DFT results

crystal & symmetry & case & theory & result \\
\hline
Pd2Au5Ag2 & - & thin film exposing the (001) face, about 8 Å thick (on the ordered crystal's own axes) & optPBE-vdW & calculated VBM–CBM gap 0.00 eV \\
hexagonal magnesium diboride & - & Zr_Mg, 6.25% Zr & DFT-PBEsol & average DOS within approximately ±0.4 eV of the Fermi level 0.211 states/eV per atom \\
Y3ScIn4N8 & Cm & Pb substituting for In (site 3 of 4), 1 in 8 & DFT-r2SCAN & substitutional energy 2.13 eV \\
CaH4O2BrCl & Cm & - & DFT-HSE06 & calculated VBM–CBM gap 6.28 eV \\
ScHfCo4 & F-43m, cubic & - & OFR2 & average DOS within approximately ±0.4 eV of the Fermi level 1.288 states/eV per atom \\
NaIBr3 & P-1, triclinic & - & DFT-PBEsol & mean atomic volume 34.4 A^3/atom \\
ScTiMn4 & F-43m & neutral Sc vacancy, 24-atom cell, from the pure elements & DFT-PBEsol & formation energy 3.95 eV \\
Sc3Cu & Immm, orthorhombic & - & DFT-PBEsol & average DOS within approximately ±0.2 eV of the Fermi level 1.212 states/eV per atom; mean Fermi velocity ⟨vF⟩ 2.057 10⁵ m/s \\
pentaniobium trisilicide & P6_3/mcm, hexagonal & Fe_Si, 1 in 12 & DFT-r2SCAN & substitutional energy 2.36 eV \\
In3WO3F3 & R3, rhombohedral & - & r2SCANh & median of the optical transition energies 5.070 eV \\
Hf2Zr2C3 & P-1 & (001) surface, 11.2 Å film & DFT-PBEsol & work function Φ 3.06 eV \\
Ni2AuCuSn4 & P-3m1, trigonal & (10-10)-oriented surface, 3.5 Å film & DFT-HSE06 & average DOS within approximately ±0.2 eV of the Fermi level 0.458 states/eV per atom \\